DFT results

We ran RPBE on a single Cu adatom on Ni(111) under 1.5% of biaxial compression and found that its shortest interatomic distance to Ni at the equilibrium adsorption site (lowest in energy) is 2.41 Å, its z<sub>ad</sub> − z<sub>top</sub>(clean) at the lowest-energy site is 1.92 Å, its q<sub>Bader</sub> at the most stable adsorption site is 0.09 e, its absolute Hirshfeld spin moment of the adatom at its most stable site is 0.05 μ_B and its hcp-hollow energy minus fcc-hollow energy is 0.016 eV.